First-principles data

* Nb2AsP (space group Pc), (010) surface, 14.3 Å film: PBEsol mean distance to the nearest neighbour 2.510 Å, distance between the film's outermost nuclei 13.48 Å, shortest distance between two atoms 2.385 Å
* hafnium tantalum chromium nitride (HfTaCrN3) (space group Imm2), (010)-oriented surface, 8.7 Å thick film: PBEsol mean distance to the nearest neighbour 2.093 Å, distance between the film's outermost nuclei 7.031 Å, shortest distance between two atoms 2.046 Å
* Ta2O5, (010) film, about 13 Å thick, with S for the outermost O: PBE mean distance to the nearest neighbour 2.057 Å, height between the outermost atoms 13.12 Å, distance from a replaced site to the nearest atom of the rest of the film 2.328 Å
* (11-20)-oriented NbWCN surface (space group P3m1), 5.8 Å thick film: r²SCAN mean distance to the nearest neighbour 2.084 Å, distance between the film's outermost nuclei 4.337 Å, shortest distance between two atoms 2.007 Å
* CoAg (space group R-3m), (10-10) surface, 4.7 Å film: PBE mean distance to the nearest neighbour 2.456 Å, distance between the film's outermost nuclei 3.459 Å, shortest distance between two atoms 2.235 Å
* (110)-oriented L10 MnGa surface (space group P4/mmm), 7.7 Å thick film: PBE mean distance to the nearest neighbour 2.626 Å, distance between the film's outermost nuclei 6.102 Å, shortest distance between two atoms 2.595 Å
* (11-20)-oriented ordered In0.5Al0.5Sb surface (space group P3m1), 8.9 Å thick film: PBEsol mean distance to the nearest neighbour 2.697 Å, distance between the film's outermost nuclei 7.523 Å, shortest distance between two atoms 2.641 Å
* CdMnCl4 (space group P2/m), sheet, 2 layers: rev-vdW-DF2 mean distance to the nearest neighbour 2.558 Å, height between the outermost atoms 8.754 Å, mean spacing of the layers 5.867 Å